Computed values

When Ga2Ir3Sr (P6/mmm, #191) is calculated with SCAN (remark: doubtful), the DOS within ~0.2 eV of EF is 0.512 states/eV per atom.